Calculated properties

Within r2SCAN meta-GGA, the Ti_Al defect at the Σ9 (221)[1-10] symmetric tilt GB in CsCl-type NiAl (number of solute atoms per unit GB area = 4.06 nm⁻²) (remark: a lower structure may exist) is found to have a shortest Ti–Ni interatomic distance of 2.44 Å, a shortest Ti–Al interatomic distance of 2.71 Å, a net Bader charge of the Ti solute atom of 1.36 e and a grain boundary expansion relative to the clean boundary, measured along the boundary normal of -0.03 Å.